First-principles data

formula; space group; functional; result
Ba₂Sb₂Te₅; Pnma; r2SCAN; formation energy -1.0 eV/atom
Hf₃Si₅; Cmcm; r2SCAN; volume 16 Å³/atom